First-principles data

amorphous InGaZnO4 (cooled at 270 K/ps), O atom (bonded to 3 In and 1 Ga; to 2 In and 1 Ga without the defect; 3.25 Å from the defect) at an O vacancy (charge +2; the missing O was bonded to 2 In and 1 Ga; nearest metals In at 2.6 Å, In at 2.6 Å, Zn at 2.8 Å, In at 2.9 Å and Ga at 3.1 Å); LAK on r²SCAN geometries (remark: such values missed their lab check; a learned potential made the glass); quadrupole coupling C_Q of ¹⁷O: 3.90 MHz